Simulation summary

* anatase (TiO2), Bi_Ti, charge 0, spin 1/2, about D2d symmetry, nucleus: Ti with 6 O at 1.88 to 1.99 Å, 6.19 Å from the atom with the most spin, mean of 4 alike: DD-PBE0 on HSE06 geometries (remark: this charge is never the stable one) isotropic hyperfine parameter a for ⁴⁷Ti -1.97 MHz, dipolar hyperfine constant T for ⁴⁷Ti (A∥ = a_iso + 2T) -0.19 MHz, ⁴⁷Ti quadrupolar coupling constant -10.4 MHz, integrated spin magnetization in the atom's Voronoi volume 0.002 electrons
* HF/H3PO4 attack on the Si–N bond of Si(OSiH3)(NH2)2–NHSiH3 (SiON cluster model) in water, explicit solvation by 3 extra waters, 1 molar etchant in preassociated form, associative channel: ωB97M-V/SMD//B3LYP-D4 (remark: this method missed its lab check) electronic energy change from the separated reactants to the first transition state (forming the Si-F bond) -69.7 kJ/mol, electronic energy of adduct IM1 with respect to the separated reactants -129.3 kJ/mol, ΔE(TS2, H transfer) relative to separated reactants -127.7 kJ/mol, electronic energy of the second reaction intermediate (adduct) measured from the reactants at infinite separation -163.9 kJ/mol, relative electronic energy of TS3 (Si–O bond forming, separated reactants = 0) -128.2 kJ/mol, electronic energy of the adduct (third intermediate) referenced to the infinitely separated reactants -162.3 kJ/mol
* HfS2(P-3m1):Br_S 1.04%, 3.1×10²⁰ cm⁻³, periodically doped bulk layered solid, neutral dopants, cell held at the pristine r2SCAN+rVV10 size and shape, no spin-orbit interaction: r2SCAN on r2SCAN+rVV10 geometries (remark: the same calculation in HSE06 missed its lab check) optical mass m_opt of the unperturbed host bands filled to the same electron concentration 0.668 mₑ, ħω_p (unscreened, undoped host in the RBA, equal electron density) 0.800 eV
* RuO2/o-Hf0.5Zr0.5O2/RuO2 stack in short circuit ((001)-oriented Pca2_1 film, O-terminated (100) electrodes), 8 cation planes thick, ordered alloy, rutile RuO2 strained to fit the film, abrupt single-domain model, polarization counted from cubic fluorite, with 1 O added for each outermost cation at its top interface, at the top electrode: spin-polarized r2SCAN+rVV10 on geometries relaxed without spin (remark: the same calculation in r2SCAN+rVV10 missed its lab check; carriers spilled into the film in r2SCAN+rVV10, so barriers and fields reflect a pinned band edge, not the interface; sensitive to spin; includes any change in the interface's bonding) ferroelectric modulation of the electron barrier height (polarisation away from minus towards the electrode) -1.27 eV
* cubic La2O3, Pd_i: r2SCAN with HSE06 band edges (remark: a lower state may be missing; such peaks were too low in GaN) luminescence peak if a centre of charge +2 captures an electron radiatively 1.35 eV
* amorphous oxide with a metal composition of In:Ga:Zn = 3:1:1, O atom (bonded to 1 In and 2 Ga; 3.62 Å from the defect) at an O vacancy (charge +2; the missing O was bonded to 1 In, 1 Ga and 1 Zn; nearest metals In at 2.1 Å, Ga at 2.1 Å, Zn at 2.4 Å, In at 3.2 Å and Ga at 3.3 Å): r2SCAN meta-GGA (remark: such values missed their lab check; a learned potential made the glass) ¹⁷O quadrupole coupling C_Q (eQV_zz/h) 5.23 MHz, electric-field-gradient (EFG) asymmetry η 0.40
* reaction Ru(acac)2(CO)2* → Ru(acac)2(CO)* + CO* on Al-terminated RuAl(100) precovered with 4.3 C2H5 per nm², 1.61 nm² cell, acac: acetylacetonate: rev-vdW-DF2 (remark: this method missed its lab check on clean surfaces' barriers) activation energy (Ea) relative to the adsorbed reactant state 2.20 eV, energy of the activated complex relative to the reactant in the gas phase 0.58 eV
* c-In2O3, N_O-Zn_In complex, charge -1, spin 1/2, on the In site with 6 O at a mean 2.19 Å, about C1 symmetry, nucleus: O with 3 In at 2.13 to 2.22 Å and 1 Zn at 2.20 Å, 2.92 Å from the atom with the most spin: HSE06 hybrid DFT ¹⁷O hyperfine coupling (Axx + Ayy + Azz)/3 -7.65 MHz, A_dip(¹⁷O) (A∥ = A_iso + 2A_dip) -4.19 MHz, ¹⁷O nuclear quadrupole coupling e²Qq/h 1.58 MHz, EFG asymmetry (Vxx − Vyy)/Vzz 0.59, integrated spin magnetization in the atom's Voronoi volume 0.021 electrons, Ns↑ − Ns↓ in the atom's PAW sphere 0.001 electrons
* hydroxylated (0001) surface of wurtzite ZnO with 5.6 bridging OH groups per nm², Si atom (bonded to H and 3 Cl, and to O of the surface) of intact adsorbed SiHCl3, surface coverage 0.92 nm⁻²: HSE06 ΔSCF on r2SCAN+rVV10 geometries (remark: its lab check passed, but had no case like this; the slab has an unscreened polarization field; the slab's own field lowers the top's lines by roughly 0.2 eV against the substrate's; at best metastable, as a reacted form is lower; a bond of the surface opens) EB(Si 2p3/2) (adsorbate-free surface E_vac = 0, calibrated to one experimental line) 106.25 eV
* Ti3SiC2 (P63/mmc, hexagonal), Sc_Ti, most favorable crystallographically distinct site: RPBE on r2SCAN geometries (remark: not checked against measurements) heat of solution of scandium (references: bulk Sc and bulk Ti) 0.59 eV
* 4H-SiC, Si_C-Ti_Si complex, 4H polytype, charge +1, C3v symmetry, atom: the defect's Si, with 3 Si and 1 Ti as neighbours: PBEsol at r2SCAN's lattice largest wavenumber from the one-atom partial Hessian (rest of the lattice frozen) 436 cm-1
* (110)-oriented GaP with a clean surface, etch step (*P)2(*PH)GaBr → the surface without it + GaBr(g) (GaBr leaving; once the site has reacted with 1 HBr), 1.25 nm^2 surface supercell: HSE06-D3(BJ)//r2SCAN+rVV10 (remark: not checked against measurements; a spin crossing wasn't calculated; a structure isn't fully relaxed; it's only for a move to another site; its electronic state is in doubt; the saddle may be that of another motion) activation energy Ea 3.37 eV, reverse barrier height referenced to the adsorbed products 1.25 eV
* β-Si3N4, Li_Si, q = -3: HSE06 (partly with r2SCAN force constants) + T-matrix (remark: not checked against measurements; the defect's scattering is probably a little low; a charged defect's resonance can depend on the cell's size; this method makes the pure crystal's conductivity far too high) f_res,min from the phonon scattering phase shifts, sharp or broad resonance 6.9 THz
* low-cristobalite SiO2(101) (single-silanol coverage: 4.9 nm⁻²), band of the antisymmetric Mo-Cl stretch of Cl bonded to Mo (the lower in wavenumber of 2 such; one mode per cell) at the reacting site after the step O-MoCl4* + SiH4 → O-MoHCl3* + SiH3Cl (earlier: MoCl5 binds at O-H and loses Cl as HCl), supercell cross-section 1.6 nm²: DFT (PBEsol) (remark: such values missed their lab check in r2SCAN+rVV10; the product may have lower forms; less sure, as it couples to atoms that were held) wave number (harmonic) 334 cm-1
* Ge(110):H (1 H per top Ge), etch step (*Ge)(*GeH)GeF2 + HCl(g) → (*GeH)GeClF2 + *GeH (HCl breaking the Ge-Ge back bond; once the site has reacted with 1 HF), supercell cross-section 1.36 nm²: HSE06-D3(BJ)//r2SCAN+rVV10 (remark: r2SCAN+rVV10 missed its lab check on barriers) ΔE‡ relative to the adsorbed reactants 1.85 eV, TS energy relative to isolated reactants 1.55 eV, energy barrier for the reverse reaction 2.21 eV
* gaseous GaCl3(NCMe), name: (acetonitrile)trichlorogallium: binary-encounter-Bethe (BEB) theory on Hartree-Fock orbitals with an ωB97M-V threshold (remark: this method missed its lab check) peak electron-impact total ionization cross section (TICS) 17.6 Å²
* baddeleyite-type HfO2, Mg_Hf-S_O complex, charge -1, spin 1/2, on the O site with 3 Hf at a mean 2.08 Å, about C1 symmetry, nucleus: Hf with 6 O at 2.04 to 2.23 Å and 1 S at 2.75 Å, 2.75 Å from the atom with the most spin: DD-PBE0 on HSE06 geometries (remark: this charge is never the stable one) integrated spin magnetization in the atom's Voronoi volume 0.050 electrons
* an α-In2Se3-type monolayer of Ga2Se3, in a form with both metals fourfold, on the polar form's lattice: DFT-LDA (remark: not checked against measurements; the gap closes away from the polar form, so it's sensitive to the k-mesh) energy measured from that of the polar configuration 92.08 meV per 5-atom cell
* an extra Sn atom in amorphous silicon oxycarbide with 9% C and no H, charge +2, Fermi level at mid-gap, mean over cells' lowest sites: PBEsol on r2SCAN geometries (remark: not checked against measurements; the glass is a bond-switching model) E_sol (ref. bulk Sn) 2.25 eV, solution energy with a gas-phase Sn atom as reference -1.31 eV
* amorphous oxide with a metal composition of In:Ga:Zn = 3:2:1, O atom (bonded to 1 In and 2 Ga at 1.91 to 2.29 Å), pristine, quenched model 4: r2SCAN meta-GGA (remark: such values missed their lab check; a learned potential made the glass; the sign means little, as η is near 1) ¹⁷O quadrupole coupling C_Q (eQV_zz/h) -4.48 MHz, electric-field-gradient (EFG) asymmetry η 0.99
* otherwise clean AlAs(110) surface, reaction Ga(CH3)2* → GaCH3* + CH3* (decomposition of an adsorbed fragment; the group's CH3 moves to a surface Al atom that is three or more bonds from its site, and its Ga atom bonds to a surface As atom that is two bonds from its site) at two bonded surface atoms (Al-CH3 and As-Ga(CH3)2), periodic surface cell, 1.36 nm²: ωB97M-V//r2SCAN+rVV10 (remark: not checked against measurements) energy of reaction 0.68 eV, reaction energy to the product at the most stable site found 0.12 eV
* Ni2Al3 (P-3m1, trigonal), fluorine displaced off-center from the aluminum lattice site, Al 2d site: r2SCAN meta-GGA (remark: not checked against measurements; a lower pair with a displaced host atom isn't counted; only metastable, as the same atoms are lower as a pair) ΔEf relative to the most stable F site (Ni-rich limit set by E_f = 0 for a native defect) 2.15 eV
* bare Si0.5Ge0.5(100) in the p(2×2) buckled-dimer reconstruction, surface Ge atom (bonded to 3 Si, and to Ga of the adsorbate; 0.3 Å below the adsorbate-free surface's top heavy atom) beside reacted GaEt3 (split into C4H10Ga (on Ge) and C2H5 (on Si)), surface coverage 0.82 nm⁻²: r2SCAN+rVV10 (remark: one random arrangement of the alloy; other products may be lower) min. Ge-Si bond distance 2.41 Å, largest bond length d(Ge–Si) 2.46 Å, r(Ge_surf–Ga_ads) 2.42 Å
* alpha-GaN, Ca_Ga-F_N complex, charge 0, spin 1/2, about C1 symmetry, nucleus: Ga with 4 N at 1.93 to 1.95 Å, 3.12 Å from the atom with the most spin: HSE06 hybrid DFT (remark: this charge is never the stable one; the isotropic part lacks core polarization) ⁶⁹Ga principal hyperfine coupling constant (smallest in magnitude) 83.9 MHz, middle principal value of A(⁶⁹Ga) by magnitude 84.5 MHz, largest-magnitude principal value of the ⁶⁹Ga hyperfine tensor 96.5 MHz